PBEsol+U+V predicts that Fe3O4 (I41/amd, tetragonal) (element: Fe) has an average U value from linear response theory of 6.37 eV, a mean linear-response V (metal–ligand) of 0.96 eV and a d-orbital contribution to the valence band maximum from PBEsol+U+V of 30 %.
PBEsol+U+V gives MnO3Ti-II (element: Mn) an average U value from linear response theory of 6.40 eV, a mean linear-response V (metal–ligand) of 0.85 eV and a d-orbital contribution to the valence band maximum from PBEsol+U+V of 29 %.
PBEsol+U+V gives Mn2FeTaO6 (P1) (element: Mn) an average U value from linear response theory of 6.90 eV, a mean linear-response V (metal–ligand) of 0.94 eV and a d-orbital contribution to the valence band maximum from PBEsol+U+V of 35 %.
PBEsol+U+V predicts that F6MnPdRb2 (P4/mmm, tetragonal) (element: Pd) has an average U value from linear response theory of 6.03 eV, a mean linear-response V (metal–ligand) of 1.37 eV and a d-orbital contribution to the valence band maximum from PBEsol+U+V of 49 %.
PBEsol+U+V gives NaMnOF (P3m1) (element: Mn) an average U value from linear response theory of 6.07 eV, a mean linear-response V (metal–ligand) of 0.91 eV and a d-orbital contribution to the valence band maximum from PBEsol+U+V of 32 %.
PBEsol+U+V gives F8TiV (P4/mmm, tetragonal) (element: V) an average U value from linear response theory of 5.75 eV, a mean linear-response V (metal–ligand) of 1.24 eV and a d-orbital contribution to the valence band maximum from PBEsol+U+V of 46 %.
PBEsol+U+V predicts that Cr3LiMn2O8 (R3m, rhombohedral) (element: Mn) has an average U value from linear response theory of 7.04 eV, a mean linear-response V (metal–ligand) of 1.05 eV and a d-orbital contribution to the valence band maximum from PBEsol+U+V of 26 %.
PBEsol+U+V predicts that CrO6RuSr2 (R-3, rhombohedral) (element: Cr) has an average U value from linear response theory of 6.92 eV, a mean linear-response V (metal–ligand) of 1.54 eV and a d-orbital contribution to the valence band maximum from PBEsol+U+V of 17 %.
PBEsol+U+V gives Br4MoTl2 (P4/mmm, tetragonal) (element: Mo) an average U value from linear response theory of 4.04 eV, a mean linear-response V (metal–ligand) of 0.16 eV and a d-orbital contribution to the valence band maximum from PBEsol+U+V of 22 %.
PBEsol+U+V predicts that CoO3V (Pnma, orthorhombic) (element: Co) has an average U value from linear response theory of 7.95 eV, a mean linear-response V (metal–ligand) of 0.96 eV and a d-orbital contribution to the valence band maximum from PBEsol+U+V of 19 %.
PBEsol+U+V gives F6TiV (P312, trigonal) (element: V) an average U value from linear response theory of 7.00 eV, a mean linear-response V (metal–ligand) of 1.60 eV and a d-orbital contribution to the valence band maximum from PBEsol+U+V of 83 %.
PBEsol+U+V predicts that Fe2LiMnO4 (P1, triclinic) (element: Fe) has an average U value from linear response theory of 6.20 eV, a mean linear-response V (metal–ligand) of 0.80 eV and a d-orbital contribution to the valence band maximum from PBEsol+U+V of 35 %.
PBEsol+U+V predicts that LiAlVF6 (P-31c) (element: V) has an average U value from linear response theory of 6.40 eV, a mean linear-response V (metal–ligand) of 1.61 eV and a d-orbital contribution to the valence band maximum from PBEsol+U+V of 85 %.
PBEsol+U+V gives NaFeO2 (C2) (element: Fe) an average U value from linear response theory of 6.18 eV, a mean linear-response V (metal–ligand) of 1.42 eV and a d-orbital contribution to the valence band maximum from PBEsol+U+V of 14 %.
PBEsol+U+V gives Ag2XeF6 (Cmce) (element: Ag) an average U value from linear response theory of 6.94 eV, a mean linear-response V (metal–ligand) of 1.25 eV and a d-orbital contribution to the valence band maximum from PBEsol+U+V of 22 %.
PBEsol+U+V predicts that MgVO2 (R-3m) (element: V) has an average U value from linear response theory of 5.87 eV, a mean linear-response V (metal–ligand) of 0.74 eV and a d-orbital contribution to the valence band maximum from PBEsol+U+V of 75 %.